Ti2AlN MAX phase was studied in PBEsol+DMFT, where its maximum dynamically screened moment of a d shell in the paramagnetic state equals 0.068 μB and its maximum equal-time d-shell moment equals 1.553 μB.
The (10-10) surface of Sc2TiB6 (P6/mmm) (4.6 Å film) was studied in PBEsol, where its work function equals 4.04 eV.